Computed values

We ran r2SCAN+rVV10 on SiH2(NEt2)2 adsorbed on amorphous HfO2 with 6.7 OH per nm² (non-dissociative adsorption, θ = 0.42 nm⁻²) (remark: one small patch, and a learned potential made the glass) and found that its shortest H_ads–Hf_surf bond distance is 2.33 angstrom, its shortest O-H···N hydrogen bond length, from surface H to acceptor N is 2.30 angstrom, its maximum adsorption-induced Si–H bond length change is 0.017 angstrom, its maximum adsorption-induced Si–N bond length change is 0.016 angstrom and its maximum adsorption-induced C–N bond length change is 0.013 angstrom.